Mg13Tm2Ni4Pb4 (space group I-42m) by PBE => formation energy per atom -0.1 eV atom⁻¹
MgHgZn3Se5 (space group R3m) by PBE+D3 (remark: doubtful: the cell isn't fully relaxed) => formation energy per atom -0.7 eV atom⁻¹